Computed values

hcp Fe (P63/mmc) (+3% uniaxial strain along [1-100]) was studied in GGA-PBEsol, where its DOS within ~0.2 eV of E$_{F}$ equals 1.196 states/eV per atom, its average Fermi velocity equals 3.617 10⁵ m/s, its E$_{strained}$ − E$_{unstrained}$ equals 13.84 meV/atom and its axial stress under uniaxial loading (tensile positive) equals 14.50 GPa.
Within rVV10, NiFeZr$_{4}$As$_{2}$ (Pm) is found to have a DOS within ~0.2 eV of E$_{F}$ of 0.832 states/eV per atom.
Within GGA-PBEsol, WCu$_{2}$MgN$_{4}$ (I-42m) (uniaxial [100] strain of -1.5%) is found to have a DOS within ~0.2 eV of E$_{F}$ of 0.663 states/eV per atom, an E$_{strained}$ − E$_{unstrained}$ of 0.611 meV/atom and an axial stress under uniaxial loading (tensile positive) of -1.144 GPa.
Within r²SCAN+D3(BJ), AuMgSb (F-43m) is found to have a DOS within ~0.2 eV of E$_{F}$ of 0.135 states/eV per atom.
GaHf$_{3}$C (Pm-3m) was studied in r²SCAN+SOC, where its DOS within ~0.2 eV of E$_{F}$ equals 0.455 states/eV per atom.
Cu2CrCl6 (R3) was studied in rev-vdW-DF2, where its DOS within ~0.2 eV of E$_{F}$ equals 0.827 states/eV per atom, its spin polarization near the Fermi level equals 90.57 % and its maximum spin magnetic moment on a single atom equals 2.565 μB.
TaCr2C2 (R-3m) was studied in GGA-PBEsol, where its DOS within ~0.2 eV of E$_{F}$ equals 0.917 states/eV per atom.
Within r²SCAN, Fe2Pd2Ni5 (C2/m) is found to have a DOS within ~0.2 eV of E$_{F}$ of 0.660 states/eV per atom, a spin polarization near the Fermi level of -60.69 % and a maximum spin magnetic moment on a single atom of 3.234 μB.
Within HSE06, Ag$_{2}$Co$_{5}$Ir (Amm2) (uniaxial [001] strain of -1%) is found to have a DOS within ~0.2 eV of E$_{F}$ of 0.279 states/eV per atom, a spin polarization near the Fermi level of -34.56 % and a maximum spin magnetic moment on a single atom of 2.259 μB.
MgMnZn2N (P4/mmm) (on the lattice of MgMnNi2N) was studied in LAK, where its DOS within ~0.2 eV of E$_{F}$ equals 0.352 states/eV per atom, its spin polarization near the Fermi level equals -41.51 % and its maximum spin magnetic moment on a single atom equals 3.260 μB.
Within HSE12s, NaCl-type HgSe (at a pressure of 4.5 GPa) is found to have a DOS within ~0.2 eV of E$_{F}$ of 0.367 states/eV per atom and an average Fermi velocity of 6.933 10⁵ m/s.
Within r²SCAN+rVV10, SnHgSeTe (P4/mmm) is found to have a DOS within ~0.2 eV of E$_{F}$ of 0.339 states/eV per atom, an average Fermi velocity of 7.317 10⁵ m/s and a total energy with respect to the Amm2 structure of -93.74 meV/atom.
Within r²SCAN, HgPb$_{2}$SeTe$_{2}$ (I4/mmm) is found to have a DOS within ~0.2 eV of E$_{F}$ of 0.170 states/eV per atom.
CdZr$_{2}$N (Cmcm) was studied in rev-vdW-DF2, where its DOS within ~0.2 eV of E$_{F}$ equals 0.539 states/eV per atom.
Ir$_{2}$MoCd (P4/mmm) was studied in LAK, where its DOS within ~0.2 eV of E$_{F}$ equals 0.499 states/eV per atom and its average Fermi velocity equals 6.522 10⁵ m/s.
Within LDA, Cl4Cs2I2Ta (I4/mmm, no. 139) is found to have a DOS within ~0.2 eV of E$_{F}$ of 0.917 states/eV per atom.
La2RuAlO6 (R-3) was studied in rSCAN, where its DOS within ~0.2 eV of E$_{F}$ equals 0.430 states/eV per atom, its spin polarization near the Fermi level equals -99.77 % and its maximum spin magnetic moment on a single atom equals 0.756 μB.
ZnNi$_{2}$Mo (P4/mmm) was studied in HSE06, where its DOS within ~0.2 eV of E$_{F}$ equals 0.428 states/eV per atom and its average Fermi velocity equals 6.492 10⁵ m/s.
Nb2Cu (P63/mmc) (at 10 GPa) was studied in WC, where its DOS within ~0.2 eV of E$_{F}$ equals 0.876 states/eV per atom.
Within LDA, Pt2Mo-type Ni$_{2}$V ((001)-plane biaxial strain: +3.6%, cell clamped out of plane) is found to have a DOS within ~0.2 eV of E$_{F}$ of 0.977 states/eV per atom and an average Fermi velocity of 3.172 10⁵ m/s.
Within r²SCAN, Pt$_{2}$Cr (Cm) is found to have a DOS within ~0.2 eV of E$_{F}$ of 1.254 states/eV per atom, a spin polarization near the Fermi level of 58.02 % and a maximum spin magnetic moment on a single atom of 3.463 μB.
Within LDA, Sn$_{2}$NbS$_{2}$Se$_{4}$ (P3m1) (+1.2% (0001) biaxial strain) is found to have a DOS within ~0.2 eV of E$_{F}$ of 0.623 states/eV per atom.
ZnCu$_{3}$Ni$_{4}$ (I4/mmm) was studied in GGA-PBEsol (remark: doubtful: the average over energy may be far from the value at the Fermi level itself, and can even change the other way), where its DOS within ~0.2 eV of E$_{F}$ equals 1.210 states/eV per atom.
In$_{4}$Ir$_{2}$Mn (R-3m) was studied in r²SCAN (remark: not the ground state), where its DOS within ~0.2 eV of E$_{F}$ equals 0.336 states/eV per atom, its spin polarization near the Fermi level equals -24.65 %, its Voigt–Reuss–Hill shear modulus equals 36.07 GPa, its Young's modulus (Voigt–Reuss–Hill average) equals 99.10 GPa, its c$_{11}$ equals 190.5 GPa and its c$_{12}$ equals 133.8 GPa.